With PET-OMAD-S+D3(BJ) (machine-learned potential), we obtain for a two-dimensional crystal of Zn2PBr (R3m, #160) (2 layers) a cleavage energy of 0.45 J/m².
Calculations on SnGe2 (P-3m1, #164) with PET-OMat-S (machine-learned potential) yield a volume of 28.0 Å³ per atom.
With DFT-HSE06, we obtain for a two-dimensional crystal of MoS2 a theoretical band gap of 2.44 eV.
Calculations on a sheet of WO2Br2 (Pmma) (1 layer) with DFT (LDA) yield an ionization potential of 6.99 eV.
Calculations on the (100) surface of Ca2CuO2Cl2 (I4/mmm) (7.7 Å film) with MACE-MPA-0 (machine-learned potential) yield a surface energy of 0.61 J/m².
Calculations on a two-dimensional crystal of Bi4Sb2S9 with DFT-r2SCAN (remark: doubtful: it includes the strain energy of another functional's geometry) yield an energy of formation of -0.34 eV per atom.
Calculations on the (010) face of Na5LiC6 (Imm2, #44) (18.2 Å film) with r²SCAN+D3(BJ)-ATM yield a theoretical smallest direct gap of 3.606 eV.
With DFT-PBEsol, we obtain for WSnTe3Se (C2/m, #12) an energy of formation of -0.06 eV per atom.
With HSEsol, we obtain for Na6MnTe4 (P63mc, #186) a theoretical widest gap near the Fermi level of 2.207 eV, a theoretical gap between filled and empty levels of 2.207 eV and a largest spin moment on one atom of 4.381 μB.
With DFT-PBE, we obtain for Pd2Ni3 (C2/m) a lattice constant a of 8.763 Å, a lattice constant b of 2.668 Å, a lattice constant c of 6.447 Å, a density of 10.09 g/cm³, a mean distance to the nearest neighbour of 2.546 Å and a β of the conventional cell of 121.9 °.
Calculations on the (100) face of InGa2As3 (Imm2, #44) (8.2 Å film) with DFT-PBEsol yield a mean distance to the nearest neighbour of 2.480 Å, a distance between the film's outermost nuclei of 6.805 Å and a shortest distance between two atoms of 2.440 Å.
With DFT (LDA), we obtain for the (111) face of L12 Ni3Fe (4.1 Å film) a density of states within about 0.2 eV of the Fermi level of 1.262 states/eV per atom, a spin polarisation near the Fermi level of -69.89 % and a largest spin moment on one atom of 2.812 μB.
Calculations on α-cristobalite-like CO2 (P41212, #92) with LAK yield a theoretical band gap of 7.56 eV.
Calculations on the (11-20) face of WC-type MoC (8.7 Å film) with DFT-r2SCAN yield a theoretical band gap of 0.00 eV. Measurements on bulk MoC (NaCl type, Fm-3m) find a band gap of 0 eV (a metal, no gap).
Calculations on C(N) (next to 3 Mo and 3 Nb) in TiNb2MoN4 (P-3m1, #164) (25% C) with vdW-DF-cx yield a density of states within about 0.4 eV of the Fermi level of 0.454 states/eV per atom.
With optB86b-vdW, we obtain for a thin film exposing the (111) face of Ag2O (about 8 Å thick, with Se for the outermost O) an electron affinity of 4.38 eV.